Computed values

Task: estimate the r²SCAN+rVV10 result for a surface Co atom (bonded to 9 Co, and to Si of the adsorbate; level with the adsorbate-free surface's top heavy atom; one of 3 alike) beside reacted SiMe3Cl (split into C2H6Si (on Co), CH3 (on Co) and Cl (on Co)) on clean Co(0001) surface (at a coverage of 1.19/nm²) (remark: other products may be lower).
Answer: shortest Co–Co bond length 2.40 Å, longest Co–Co bond length 2.50 Å and r(Co_surf–Si_ads) 2.26 Å